First-principles data

At the DFT-r2SCAN level, pyrite-type NiAs$_{2}$ (Pa$\bar{3}$, cubic) shows a ΔE$_{f}$ of -0.26 eV per atom.

According to DFT-r2SCAN, the (102) orthorhombic holmium cobalt silicide HoCoSi surface (Pnma, orthorhombic) (NM calculation) has a γ$_{surf}$ of 1.60 J m-2.

According to r²SCAN+rVV10, triclinic rhodium cadmium arsenide RhCd$_{12}$As$_{23}$ (P1, triclinic) has a B$_{0}$ of 48 GPa.

According to DFT-r2SCAN, orthorhombic Pd$_{12}$PbBi$_{3}$ intermetallic (Pmm2, orthorhombic) has a shear elastic modulus of 31 GPa and a Young's modulus E of 86 GPa.